DFT results

HSE06@PBE run on 1T-SnSe2 [P-3m1, trigonal], 2D form, 5L finished: EA = 5.19 eV [experiment: SnSe2 (P-3m1): electron affinity = 5.18 eV (n-type)]
DFT (PBEsol) run on orthorhombic SnHfS4 [Imma, orthorhombic], (110) face, thickness t = 10.2 Å finished: EA = 5.09 eV
DFT (PBEsol) run on orthorhombic TiWO4 [Imm2, orthorhombic], (100) face, thickness t = 4.0 Å finished: EA = 4.07 eV
HSEsol run on HfSe2, sheet finished: EA = 4.89 eV
r2SCAN meta-GGA run on trigonal Al2PSb [P3m1, trigonal], (11-20) face, thickness t = 14.3 Å finished: EA = 3.94 eV
DFT (PBE) run on trigonal Hf3S3Te2Se [P31m, trigonal], 2D form, 1-layer finished: EA = 4.73 eV
r2SCAN meta-GGA run on Ga2AlNP2 [Imm2], (100) surface, 7.3 Å film finished: EA = 4.60 eV
HSE06@PBE run on ZrSnS4 [Imma], (110) surface, 7.6 Å film finished: EA = 4.80 eV
DFT-LDA run on AlOCl [Pmmn], sheet, 2 layers finished: EA = 2.26 eV
vdW-DF-cx run on trigonal MoSSe [P-3m1, trigonal], 2D form, 5L (remark: doubtful) finished: EA = 4.50 eV
HSE06@PBE run on low quartz (SiO2), (0001) face, thickness t = 7.3 Å finished: EA = 4.33 eV [experiment: SiO2 (amorphous): electron affinity = 0.9 eV (300 K, approximate)]
DFT-LDA run on wurtzite ZnS [P63mc, hexagonal], (10-10) face, thickness t = 9.8 Å finished: EA = 3.68 eV [experiment: ZnS (phase not stated): electron affinity = 3.9 eV (300 K)]